Simulation summary

GaN, layered hexagonal, buckling suppressed by constraint, cation-site dopants Zn (16.7%) and Hf (16.7%), lattice-matched in plane to wurtzite (0001), biaxially strained by +2%, one SQS supercell (Ga32Zn8Hf8N48) by DFT (r2SCAN) (remark: not checked against measurements) -> energy relative to the wz film 288.6 meV per formula unit
layered hexagonal (held flat) AlN with Hf on 6.25% of the cation sites and compensating vacancies on 2.08% of the cation sites, clamped to the wurtzite phase's (0001) plane at 0% biaxial strain, one quasi-random Al44Hf3N48 cell by DFT (r2SCAN) (remark: not checked against measurements) -> energy relative to the wz film 358.3 meV per formula unit
GaN, layered hexagonal, buckling suppressed by constraint, cation-site dopants Ca (16.7%) and Hf (16.7%), lattice-matched in plane to wurtzite (0001), biaxially strained by 0%, one SQS supercell (Ga32Ca8Hf8N48) by DFT (LDA) (remark: not checked against measurements) -> energy relative to the wz film 320.1 meV per formula unit
AlN, layered hexagonal, buckling suppressed by constraint, cation-site dopants Mg (8.33%) and Hf (8.33%), lattice-matched in plane to wurtzite (0001), biaxially strained by -2%, one SQS supercell (Al40Mg4Hf4N48) by r2SCAN+rVV10 (remark: not checked against measurements) -> energy relative to the wz film 476.5 meV per formula unit
AlN, layered hexagonal, buckling suppressed by constraint, cation-site dopants Ca (16.7%) and Hf (16.7%), lattice-matched in plane to wurtzite (0001), biaxially strained by 0%, one SQS supercell (Al32Ca8Hf8N48) by r2SCAN+rVV10 (remark: not checked against measurements) -> energy relative to the wz film 312.6 meV per formula unit
GaN, layered hexagonal, buckling suppressed by constraint, Gd dopant on 33.3% of cation sites, lattice-matched in plane to wurtzite (0001), biaxially strained by +1%, one SQS supercell (Ga32Gd16N48) by DFT (LDA) (remark: not checked against measurements) -> energy relative to the wz film 310.3 meV per formula unit